Simulation summary

GaAl3As3Bi (11-20) (space group R3m, rhombohedral), 6.2 Å film
functional: r²SCAN
electron affinity (EA): 4.81 eV